SrPbS2 in P4/mmm, tetragonal
functional: r²SCAN
calculated density: 5.50 g/cm3
decomposition energy (negative if stable): -6 meV atom⁻¹
cohesive energy E_c: 4.21 eV atom⁻¹

Ca5Rh6Sb6 in Im-3m, cubic
functional: r²SCAN
calculated density: 7.02 g/cm3
decomposition energy (negative if stable): 41 meV atom⁻¹
cohesive energy E_c: 4.28 eV atom⁻¹
total DOS at the Fermi energy: 0.39 per eV per atom

hexagonal lanthanum bromide
functional: r2SCAN+rVV10
calculated density: 5.07 g/cm3
decomposition energy (negative if stable): -266 meV atom⁻¹
cohesive energy E_c: 4.45 eV atom⁻¹
measured: density = 5.06 g/cm³, cohesive energy = 4.32 eV per atom (heats of formation)

Li2Sb in P-62c, hexagonal
functional: r²SCAN
calculated density: 3.79 g/cm3
decomposition energy (negative if stable): -5 meV atom⁻¹
cohesive energy E_c: 2.57 eV atom⁻¹
total DOS at the Fermi energy: 0.16 per eV per atom
measured: density = 3.79 g/cm³ (Mg2Ga type, directly measured density)

Sn2SiS4 in P21
functional: r2SCAN+rVV10
calculated density: 3.83 g/cm3
decomposition energy (negative if stable): 11 meV atom⁻¹
cohesive energy E_c: 4.05 eV atom⁻¹
measured: Sn2SiS4 (monoclinic, P21/c): density = 3.869 g/cm³ (X-ray density)

K3(N3)2Cl in P4/mmm, tetragonal
functional: r²SCAN
calculated density: 2.03 g/cm3
decomposition energy (negative if stable): 34 meV atom⁻¹
cohesive energy E_c: 3.82 eV atom⁻¹

Bi3GaSe6 in C2, monoclinic
functional: r2SCAN+rVV10
calculated density: 6.79 g/cm3
cohesive energy E_c: 3.14 eV atom⁻¹

HgXe3 in P63/mmc
functional: r2SCAN+rVV10
calculated density: 4.75 g/cm3
decomposition energy (negative if stable): 111 meV atom⁻¹
cohesive energy E_c: 0.20 eV atom⁻¹

vanadium dioxyfluoride in Pna21, orthorhombic
functional: r2SCAN+rVV10
calculated density: 3.60 g/cm3
cohesive energy E_c: 5.55 eV atom⁻¹

RaMo3S3 in P63/m, hexagonal
functional: r2SCAN+rVV10
calculated density: 6.88 g/cm3
cohesive energy E_c: 5.19 eV atom⁻¹

AuAlTe2 in I-42d, tetragonal
functional: r²SCAN
calculated density: 6.63 g/cm3
decomposition energy (negative if stable): 43 meV atom⁻¹
cohesive energy E_c: 3.23 eV atom⁻¹

Zr2Si2SbTe in P4mm, tetragonal
functional: r²SCAN
calculated density: 6.53 g/cm3
decomposition energy (negative if stable): 47 meV atom⁻¹
cohesive energy E_c: 4.98 eV atom⁻¹
total DOS at the Fermi energy: 0.28 per eV per atom

K3Cu3As2 in R-3m
functional: r2SCAN+rVV10
calculated density: 3.99 g/cm3
decomposition energy (negative if stable): -6 meV atom⁻¹
cohesive energy E_c: 3.04 eV atom⁻¹

TiCoSi in P-62m, hexagonal
functional: r²SCAN
calculated density: 5.81 g/cm3
decomposition energy (negative if stable): 22 meV atom⁻¹
cohesive energy E_c: 5.43 eV atom⁻¹
total DOS at the Fermi energy: 0.39 per eV per atom

ZrBr3 in P63/mcm
functional: r2SCAN+D4
calculated density: 4.34 g/cm3
decomposition energy (negative if stable): 5 meV atom⁻¹
measured: density = 4.52 g/cm³ (hexagonal)

SbBO3 in P21, monoclinic
functional: rev-vdW-DF2
calculated density: 4.26 g/cm3
decomposition energy (negative if stable): 57 meV atom⁻¹

Li2MoAgB4 in P-6m2
functional: r²SCAN
calculated density: 5.07 g/cm3
decomposition energy (negative if stable): 13 meV atom⁻¹
cohesive energy E_c: 4.86 eV atom⁻¹
total DOS at the Fermi energy: 0.23 per eV per atom

Li2SO4 in Fddd
functional: GGA-PBEsol
calculated density: 2.59 g/cm3
measured: Li2SO4 (α, monoclinic, P21/c): density = 2.221 g/cm³ (293 K)

Li3CrF6 in Pna21
functional: r2SCAN+U
calculated density: 3.14 g/cm3
decomposition energy (negative if stable): -13 meV atom⁻¹

LaAgNb4O12 in P2, monoclinic
functional: GGA-PBEsol
calculated density: 5.64 g/cm3

Zr5Pb3Sb in P63/mcm
functional: r²SCAN
calculated density: 9.57 g/cm3
decomposition energy (negative if stable): -2 meV atom⁻¹
cohesive energy E_c: 4.88 eV atom⁻¹
total DOS at the Fermi energy: 0.41 per eV per atom

LuAcS3 in Pnma
functional: GGA-PBEsol
calculated density: 6.74 g/cm3

AgGaSiSe4 in I-4, tetragonal
functional: r²SCAN
calculated density: 4.99 g/cm3
decomposition energy (negative if stable): 2 meV atom⁻¹
measured: AgGaSiSe4 (orthorhombic): density = 5.003 g/cm³ (180 K, calculated from X-ray cell)

LaBiSb2O8 in C2
functional: r²SCAN
calculated density: 7.24 g/cm3
decomposition energy (negative if stable): 47 meV atom⁻¹
cohesive energy E_c: 4.84 eV atom⁻¹